Computed values

With TM, we obtain for LiLa2AuO2Te2 (P-4m2) (on the lattice of LiLa2AuO2Se2) a hole mass (harmonic mean over directions) of 0.350 m_e. Calculations on SrGeCl6 (Fm-3m) with DFT (PBEsol) yield a mean electron effective mass of 0.46 electron masses. Calculations on Ga₂AgCuS₃Te (Cm, No. 8) with vdW-DF (remark: doubtful: it includes the strain energy of another functional's geometry) yield a formation energy of -0.48 eV per atom. With hybrid DFT (HSE06), we obtain for SrCu2O2 (I41/amd) a mean electron effective mass of 0.36 electron masses. With hybrid DFT (HSE06), we obtain for Mn₃CoFe₂ (P2/m, No. 10) (with the lattice vectors of Fe₂CoPt₃) a calculated band gap of 0.00 eV. Calculations on Ti₂Hf₂N (Cmmm, No. 65) with DFT (r2SCAN) yield a lattice constant a of 6.988 Å, a lattice constant b of 7.451 Å, a lattice constant c of 3.182 Å, a density of 9.355 g/cm³ and a mean distance to the nearest neighbour of 2.143 Å. Calculations on SmMn2Ga2 (I4/mmm) with PBEsol+SOC (remark: not the ground state) yield a net magnetic moment of 2.11 μB per atom. With MACE-MPA-0 (machine-learned potential), we obtain for CoPtGeSi (P4mm, No. 99) a volume of 13.8 Å³ per atom. With DFT (LDA), we obtain for TaHfS₂Se₂ (C2/m, No. 12) a density of states within about 0.2 eV of the Fermi level of 0.371 states/eV per atom. Calculations on Al₂NiIr₂MnNb₂ (P4̄m2, No. 115) with DFT (r2SCAN) yield a calculated band gap of 0.00 eV. With DFT (r2SCAN), we obtain for NbRuCoPt (Pmmm) (+1.5% biaxial strain in the (001) plane) a density of states within about 0.2 eV of the Fermi level of 0.650 states/eV per atom, a mean Fermi velocity of 3.924 10⁵ m/s, an energy relative to the unstrained cell of 8.981 meV/atom and a mean in-plane stress, positive in tension of 6.835 GPa. With hybrid DFT (HSE06), we obtain for Cr3Ge (Fm-3m) (-1% biaxial strain in the (111) plane) a calculated band gap of 0.00 eV. When unstrained Cr3Ge (A15, Pm-3n) is measured, the band gap is 0 eV (a metal, no gap).